First-principles data

When a neutral Ti antisite on the Sr site (Ti_Sr) (site 2 of 2) in Sr3NbTi2O9 (P-3m1) (30-atom cell, from the pure elements) is calculated with r²SCAN+D3(BJ)-ATM, the formation energy is 4.34 eV.
When a neutral Zr antisite on the Bi site (Zr_Bi) in Zr6TiBi2 (P31m) (27-atom cell, from the pure elements) is calculated with PBEsol, the formation energy is 2.30 eV.
When a neutral Zr antisite on the Al site (Zr_Al) (next to 5 Al, 8 Cu and 1 Zr) in ZrCu7Al5 (Cm) (26-atom cell, from the pure elements) is calculated with r²SCAN-L (remark: doubtful: it includes the strain energy of another functional's geometry), the formation energy is 0.89 eV.
When a neutral Cd-on-Te antisite in Cd2SeTe (P3m1) (36-atom cell, from the pure elements) is calculated with vdW-DF (remark: doubtful: it includes the strain energy of another functional's geometry), the formation energy is 2.46 eV.